[r2SCAN meta-GGA] Mg4IrPtSi2 (P-6m2), neutral Si vacancy (next to 3 Pt), 32 atoms/cell: mean outward displacement of first-shell atoms from the defect site = 0.160 Å, maximum host-atom displacement = 0.168 Å
[DFT (PBEsol)] MgRh2Al (P4/mmm), In substituting for Mg, site fraction 1/8: density of states within about 0.4 eV of the Fermi energy = 0.291 states/eV per atom